Simulation summary

According to transition-state theory on rev-vdW-DF2//r2SCAN+rVV10 (no better than guessing on published processes), the initial uptake of MoO2Br2 after the inhibitor acetylacetone (enol) (100 Pa; a layer with a one-molecule gap in each cell wherever it stays) on bare Mo(110) versus amorphous Si3N4 with 4.3 NH2 and 4.3 NH per nm² (precursor partial pressure 10 Pa) (remark: this method missed its lab check on sticking probabilities; first steps on ideal surfaces, not a film's selectivity; one patch of a glass that a learned potential made; the slab has a lower form; this approach missed its lab check on selectivity; uptake on Mo(110) may be too high) has a lg of the substrate-to-substrate uptake rate ratio, Mo(110) divided by Si3N4, T = 250 °C of 0.0, a lg of the substrate-to-substrate uptake rate ratio, Mo(110) divided by Si3N4, T = 400 °C of 0.1 and a lg of the substrate-to-substrate uptake rate ratio, Mo(110) divided by Si3N4, T = 550 °C of 0.3.